Computed values

Within MACE-MPA-0 (machine-learned potential), Pd9InSb2 in #164 is found to have a bulk modulus of 140 GPa.
Within DFT (r2SCAN), IrPTe in #198 (cell parameters taken from IrAsTe) is found to have a ⟨dNN⟩ of 2.506 Å and a mean bond length between the P site and its 4 nearest neighbours of 2.500 Å.
Within optB88-vdW, Mo2PtRh in #123 is found to have an average volume per atom of 15.1 Å3/atom.
Within DFT (PBEsol), CaLaPdCu in #38 is found to have a bulk modulus of 56 GPa.
Within DFT (r2SCAN), Hg3ZnSe4 in #160 is found to have a lowest zone-center optical phonon frequency (negative if imaginary) of 17.32 cm^-1.
alpha-Sn in Fd-3m (+2% biaxial strain in the (111) plane) was studied in optB88-vdW, where its electronic density of states near the Fermi level (within about 0.2 eV) equals 0.114 states/eV per atom, its energy relative to the unstrained structure equals 6.620 meV atom⁻¹ and its average in-plane normal stress (+ tensile, − compressive) equals 1.455 GPa.
KVBr4Cl2 in I-4m2 was studied in DFT-LDA (remark: doubtful: the cell and its end members may not have kept one structure), where its mixing energy relative to KVCl6 and KVBr6 in the F-43m structure equals -18.83 meV atom⁻¹.
Within M08-SO, B2NP in #122 (at 6 gigapascals) is found to have a calculated Eg (direct) of 5.856 eV.
Within PET-OMat-S (machine-learned potential), CaBeSbH in #156 is found to have a single-crystal elastic constant C44 of 33.49 GPa, a Poisson's ratio (Hill) of 0.227, an aggregate compressional wave velocity VP of 4.961 km s⁻¹, an isotropic aggregate VS of 2.950 km s⁻¹ and a ΘD (elastic) of 374.9 K.
Sn3Ge5 in #215 was studied in DFT-LDA (remark: without LO-TO splitting), where its maximum zone-center phonon frequency (no LO-TO splitting) equals 249 cm^-1.
Within MACE-MPA-0 (machine-learned potential), CGeSi6 in #8 is found to have an average volume per atom of 17.9 Å3/atom.
Within hybrid DFT (HSE06), MgYScAl in #216 is found to have a single-crystal elastic constant C44 of 72.19 GPa, a Poisson's ratio (Hill) of 0.214, an aggregate compressional wave velocity VP of 5.973 km s⁻¹, an isotropic aggregate VS of 3.602 km s⁻¹ and a ΘD (elastic) of 418.5 K.